O vacancy close to an interface in the HfO2:La/SiO2/Si(001) stack, 4.8 Å into the amorphous HfO2 from interface 2, the first interface of SiO2 with HfO2, total charge 0, reaction: the O vacancy + H2 → 2 H on its cations by DFT-r2SCAN (remark: one path at one site in one model; the reactants have a lower arrangement; not checked against measurements) → energy barrier from the initial state to the transition state 0.21 eV, reaction energy, ΔE -2.09 eV